Calculated properties

Within RPBE on rescaled r2SCAN geometries, a free-standing 1.47 nm thick (0001) film of Ta2N (P-3m1) (9 atomic layers, both faces Ta-terminated and cut 1.26 Å above the next N layer) is found to have a density of states at the Fermi level of 0.359 states/(eV atom).